First-principles data

With a model fitted to full electron-phonon transport (PBEsol, on bands fitted to HSE06's), we obtain for orthorhombic perovskite neodymium gallate a highest direction-averaged electron power factor (PF), modelled by a fit to full matrix elements of 3.6 μW/(cm K²).
Calculations on BaCdPF (space group P4/nmm) with a model fitted to full electron-phonon transport (PBEsol, on bands fitted to HSE06's) yield a highest direction-averaged electron power factor (PF), modelled by a fit to full matrix elements of 2.5 μW/(cm K²).